Computed values

Formula, Symmetry, Functional, Shortest distance from Sn to its first shell of neighbours [Å], Longest distance from Sn to its first shell of neighbours [Å]
CdPb3Sn2S6, Pm, DFT-PBEsol, 2.691, 3.163
TiSnS2Se2, Pm, r2SCAN+D3(BJ), 2.569, 2.686
ordered LaSn0.25Ge0.75, Cm, DFT-r2SCAN, 2.855, 2.855
ordered MgSnSe1.5Te0.5, Cm, DFT-r2SCAN, 2.898, 3.130
ordered Sn0.5Ge0.5S0.5Te0.5, Pm, DFT-PBEsol, 2.705, 3.177
SiSn, Cm, DFT-r2SCAN, 2.599, 2.822
tin sesquioxide (Sn2O3), P2_1/c, DFT-r2SCAN, 2.041, 2.220
SnGeSi, C2/m, DFT-r2SCAN, 2.606, 2.818
HfSnSe2Te2, C2/m, rVV10, 2.921, 3.019
Na2Li2SnO4, C2/m, DFT-r2SCAN, 2.045, 2.139